When the gas-phase DEA channel SiF4(thf) + e⁻ → F⁻ + SiF3(thf) (thf: tetrahydrofuran) is calculated with r2SCAN-D4//ωB97X-D3(BJ) (remark: not checked against measurements), the thermochemical threshold energy at 0 K is 3.41 eV.
When the gas-phase dissociative electron attachment e⁻ + Zr(SMe)4 → Zr(SMe)3⁻ + SMe is calculated with PBE0-D3(BJ)//ωB97X-D3(BJ) (remark: not checked against measurements), the thermochemical threshold energy at 0 K is 2.63 eV.
When the gas-phase ion-pair formation e⁻ + Mg(NH2)(OtBu) → Mg(OtBu)⁺ (rearranged) + NH2⁻ + e⁻ is calculated with r2SCAN-D4//ωB97X-D3(BJ) (remark: not checked against measurements), the thermochemical threshold energy at 0 K is 9.85 eV.
When the gas-phase electron-impact dissociative ionization e + Hf(SiH3)Cl3 → Hf(SiH3)Cl2⁺ + Cl + 2e is calculated with B2GP-PLYP-D3(BJ)//ωB97X-D3(BJ) (remark: not checked against measurements), the thermochemical threshold energy at 0 K is 12.73 eV.
We ran CCSD(T)//ωB97X-D3(BJ) on the H-loss channel forming SiH(OSiH3)⁻ in DEA to gaseous SiH2(OSiH3) (remark: not checked against measurements) and found that its thermochemical threshold energy at 0 K is 1.74 eV.
We ran ωB97M-V//ωB97X-D3(BJ) on the gas-phase dissociative electron attachment e⁻ + BMe2(OSiH3) → BMe2 + SiH3O⁻ (remark: not checked against measurements) and found that its thermochemical threshold energy at 0 K is 3.28 eV.
When the gas-phase dissociative ionization e⁻ + TiH(NHMe)3 → Ti(NHMe)3⁺ + H + 2 e⁻ is calculated with r2SCAN-D4//ωB97X-D3(BJ) (remark: not checked against measurements), the thermochemical threshold energy at 0 K is 8.44 eV.
We ran ωB97M-V//ωB97X-D3(BJ) on the gas-phase electron-impact dissociative ionization e + NbOF3 → NbOF2⁺ + F + 2e (remark: not checked against measurements) and found that its thermochemical threshold energy at 0 K is 15.01 eV.
When the gas-phase dissociative ionization e⁻ + tBuF → tBu + F⁺ + 2 e⁻ (parent molecule: tert-butyl fluoride) is calculated with CCSD(T)//ωB97X-D3(BJ), the thermochemical threshold energy at 0 K is 22.30 eV.
We ran B2GP-PLYP-D3(BJ)//ωB97X-D3(BJ) on the gas-phase dissociative ionization e⁻ + Sn(O)Me2 → SnMe2⁺ + O + 2 e⁻ (remark: not checked against measurements) and found that its thermochemical threshold energy at 0 K is 11.33 eV.
When the gas-phase dissociative electron attachment e⁻ + AuBr3 → AuBr2⁻ + Br is calculated with B2GP-PLYP-D3(BJ)//ωB97X-D3(BJ) (remark: not checked against measurements), the thermochemical threshold energy at 0 K is -3.32 eV.
When the gas-phase ion-pair formation e⁻ + AsH2(SiMe3) → AsH(SiMe3)⁺ (rearranged) + H⁻ + e⁻ is calculated with PBE0-D3(BJ)//ωB97X-D3(BJ) (remark: not checked against measurements), the thermochemical threshold energy at 0 K is 9.78 eV.
When the electron-induced loss of a singly charged iodine cation from gas-phase CH2BrI leaving neutral CH2Br and 2 free electrons is calculated with ωB97M-V//ωB97X-D3(BJ), the thermochemical threshold energy at 0 K is 12.40 eV.
We ran ωB97M-V//ωB97X-D3(BJ) on the gas-phase dissociative ionization e⁻ + Ti(NMe2)(OH) → Ti(NMe2)⁺ + OH + 2 e⁻ (remark: not checked against measurements) and found that its thermochemical threshold energy at 0 K is 11.03 eV.
When the gas-phase dissociative electron attachment e⁻ + Mo(iPrCp)2H → Mo(iPrCp)H + iPrCp⁻ is calculated with PBE0-D3(BJ)//ωB97X-D3(BJ) (remark: not checked against measurements; a ground state's spin is unsure), the thermochemical threshold energy at 0 K is 3.28 eV.
We ran r2SCAN-D4//ωB97X-D3(BJ) on the gas-phase dissociative electron attachment e⁻ + RuCpEt → RuCp⁻ + C2H5 (remark: not checked against measurements; a ground state's spin is unsure) and found that its thermochemical threshold energy at 0 K is 2.38 eV.
We ran CCSD(T)//ωB97X-D3(BJ) on the gas-phase dissociative electron attachment e⁻ + SiCl2(NEtMe) → SiCl(NEtMe) + Cl⁻ (remark: not checked against measurements) and found that its thermochemical threshold energy at 0 K is -0.91 eV.
When the gas-phase dissociative electron attachment e⁻ + InF(OH)2 → InF(OH) + OH⁻ is calculated with CCSD(T)//ωB97X-D3(BJ) (remark: not checked against measurements), the thermochemical threshold energy at 0 K is 1.78 eV.
When the gas-phase dissociative electron attachment e⁻ + Si(iPr)F2 → Si(iPr)F⁻ + F is calculated with B2GP-PLYP-D3(BJ)//ωB97X-D3(BJ) (remark: not checked against measurements), the thermochemical threshold energy at 0 K is 4.74 eV.
When the formation of the SiHF⁺/H⁻ ion pair in electron collisions with free SiH2F molecules is calculated with CCSD(T)//ωB97X-D3(BJ) (remark: not checked against measurements), the thermochemical threshold energy at 0 K is 11.22 eV.
When the gas-phase dissociative ionization e⁻ + SO2I2 → SOI2⁺ (rearranged) + O + 2 e⁻ is calculated with r2SCAN-D4//ωB97X-D3(BJ) (remark: not checked against measurements), the thermochemical threshold energy at 0 K is 13.21 eV.
We ran PBE0-D3(BJ)//ωB97X-D3(BJ) on the gas-phase dissociative ionization e⁻ + ReOF → ReO⁺ + F + 2 e⁻ (remark: not checked against measurements; a ground state's spin is unsure) and found that its thermochemical threshold energy at 0 K is 14.19 eV.
When the electron-induced loss of a singly charged hydrogen cation from gas-phase SnHF2 leaving neutral SnF2 and 2 free electrons is calculated with PBE0-D3(BJ)//ωB97X-D3(BJ) (remark: not checked against measurements), the thermochemical threshold energy at 0 K is 14.46 eV.
When the gas-phase dissociative ionization e⁻ + GaClBr → GaBr + Cl⁺ + 2 e⁻ is calculated with B2GP-PLYP-D3(BJ)//ωB97X-D3(BJ) (remark: not checked against measurements), the thermochemical threshold energy at 0 K is 14.95 eV.
When the gas-phase dissociative ionization e⁻ + Mo(cod)(CO) → Mo(CO)⁺ + cod + 2 e⁻ (cod: 1,5-cyclooctadiene) is calculated with ωB97M-V//ωB97X-D3(BJ) (remark: not checked against measurements; far from the other functionals), the thermochemical threshold energy at 0 K is 8.80 eV.
When the Cl-loss channel forming WO⁻ in DEA to gaseous WOCl is calculated with PBE0-D3(BJ)//ωB97X-D3(BJ) (remark: not checked against measurements), the thermochemical threshold energy at 0 K is 3.66 eV.
We ran B2GP-PLYP-D3(BJ)//ωB97X-D3(BJ) on the electron-induced loss of a singly charged chlorine cation from gas-phase SnFCl leaving neutral SnF and 2 free electrons (remark: not checked against measurements) and found that its thermochemical threshold energy at 0 K is 16.90 eV.
When the gas-phase dissociative electron attachment e⁻ + SnHEt2 → SnEt2 + H⁻ is calculated with r2SCAN-D4//ωB97X-D3(BJ) (remark: not checked against measurements), the thermochemical threshold energy at 0 K is 1.41 eV.
We ran B2GP-PLYP-D3(BJ)//ωB97X-D3(BJ) on O⁻ production by DEA to gas-phase CrOF with CrF as the neutral fragment (remark: not checked against measurements; spin-contaminated) and found that its thermochemical threshold energy at 0 K is 3.48 eV.
When the gas-phase dissociative electron attachment e⁻ + TaMe5 → TaMe4 + CH3⁻ is calculated with r2SCAN-D4//ωB97X-D3(BJ) (remark: not checked against measurements; a structure keeps a stray imaginary mode), the thermochemical threshold energy at 0 K is 2.38 eV.
When the gas-phase dissociative ionization e⁻ + ZrCp2Me2 → ZrCpMe2⁺ + Cp + 2 e⁻ is calculated with B2GP-PLYP-D3(BJ)//ωB97X-D3(BJ) (remark: not checked against measurements), the thermochemical threshold energy at 0 K is 10.44 eV.
We ran CCSD(T)//ωB97X-D3(BJ) on Br⁻ production by DEA to gas-phase SiFClBr2 with SiFClBr as the neutral fragment (remark: not checked against measurements) and found that its thermochemical threshold energy at 0 K is 0.72 eV.